First-principles data

r²SCAN run on Al₃₂O₄₇ (space group P2, no. 3) finished: shear modulus = 160 GPa, Young's modulus = 396 GPa
r²SCAN run on Cd₃Sb₂O₈ (space group C2/m, no. 12) finished: shear modulus = 39 GPa, Young's modulus = 106 GPa
r²SCAN run on KHf2Ni2BiSb2 (space group P3m1) finished: shear modulus = 34 GPa, Young's modulus = 86 GPa
r²SCAN run on zinc-blende CdSe (space group F4̄3m, no. 216) finished: shear modulus = 15 GPa, Young's modulus = 42 GPa [lab value: CdSe (F-43m): Young's modulus 53 GPa (film, on GaSb (211)B substrate, nanoindentation); CdSe (P63mc): shear modulus 15.3 GPa]
r²SCAN+rVV10 run on BiSbSeS3 (space group C2/m) finished: shear modulus = 15 GPa, Young's modulus = 39 GPa
r²SCAN run on ScHTe (space group P6̄m2, no. 187) finished: shear modulus = 57 GPa, Young's modulus = 138 GPa
r²SCAN run on BeZn₃Si₂O₈ (space group R3, no. 146) finished: shear modulus = 48 GPa, Young's modulus = 131 GPa
r²SCAN run on AlDySrO₄ (space group I4mm, no. 107) finished: shear modulus = 107 GPa, Young's modulus = 265 GPa
r²SCAN run on Ni₃Ti (space group P6₃/mmc, no. 194) finished: shear modulus = 94 GPa, Young's modulus = 246 GPa
r²SCAN+U run on V₃Ir₂AlO₁₂ (space group Imm2, no. 44) finished: shear modulus = 58 GPa, Young's modulus = 150 GPa
r²SCAN+rVV10 run on Nb₅Ba₂O₉ (space group P4/mmm, no. 123) finished: shear modulus = 119 GPa, Young's modulus = 298 GPa
r²SCAN run on NbTa₂Ti₄Al₃O₂₀ (space group Pnc2, no. 30) finished: shear modulus = 94 GPa, Young's modulus = 249 GPa
r²SCAN+rVV10 run on Cd₂Te₃I₂Br₂ (space group P3̄m1, no. 164) finished: shear modulus = 11 GPa, Young's modulus = 27 GPa
r²SCAN+rVV10 run on Sn₂Zn₂As₃P (space group C2, no. 5) finished: shear modulus = 38 GPa, Young's modulus = 95 GPa
r²SCAN run on CuTaSi (space group P4/nmm, no. 129) finished: shear modulus = 106 GPa, Young's modulus = 273 GPa
r²SCAN+D4 run on BNH (space group Cm, no. 8) finished: shear modulus = 26 GPa, Young's modulus = 66 GPa
r²SCAN+rVV10 run on RbAu (space group Fm-3m) finished: shear modulus = 5 GPa, Young's modulus = 14 GPa
r²SCAN run on ScSbO₄ (space group I4̄m2, no. 119) finished: shear modulus = 62 GPa, Young's modulus = 164 GPa
r²SCAN run on In₅Ti₂ (space group P4/mbm, no. 127) finished: shear modulus = 50 GPa, Young's modulus = 125 GPa
r²SCAN run on KMnCrO4F (space group Pna21) finished: shear modulus = 26 GPa, Young's modulus = 63 GPa
r²SCAN run on Ta₂Zr₂HfO₁₁ (space group C2, no. 5) finished: shear modulus = 42 GPa, Young's modulus = 117 GPa
r²SCAN run on Ba2Ge (space group P-62m) finished: shear modulus = 12 GPa, Young's modulus = 32 GPa
r²SCAN run on Cd₃Li₂GeTe₄S₂ (space group P1, no. 1) finished: shear modulus = 15 GPa, Young's modulus = 39 GPa
r²SCAN run on Al₂Be₂CSeS₂ (space group P4̄m2, no. 115) finished: shear modulus = 70 GPa, Young's modulus = 172 GPa
r²SCAN run on AlAuTe₂ (space group I4̄2d, no. 122) finished: shear modulus = 21 GPa, Young's modulus = 55 GPa
r²SCAN run on AlZr₃ (space group Pm3̄n, no. 223) finished: shear modulus = 54 GPa, Young's modulus = 137 GPa [lab value: AlZr3 (L1_2, Pm-3m): Young's modulus 135 GPa]
r²SCAN+U run on Ca2FeMo3O12 (space group I41/a) finished: shear modulus = 29 GPa, Young's modulus = 80 GPa
r²SCAN run on Zn₃AgMg₆ (space group P6₃mc, no. 186) finished: shear modulus = 22 GPa, Young's modulus = 59 GPa
r²SCAN+rVV10 run on MgSi₂As₂Br₂ (space group R3̄m, no. 166) finished: shear modulus = 20 GPa, Young's modulus = 48 GPa
GGA-PBEsol run on Bi₂Tl (space group P6/mmm, no. 191) finished: shear modulus = 12 GPa, Young's modulus = 32 GPa
r²SCAN run on Cu₂CaSi₂ (space group I4/mmm, no. 139) finished: shear modulus = 61 GPa, Young's modulus = 153 GPa
r²SCAN+rVV10 run on RuC (space group F4̄3m, no. 216) finished: shear modulus = 72.2 GPa, Young's modulus = 200 GPa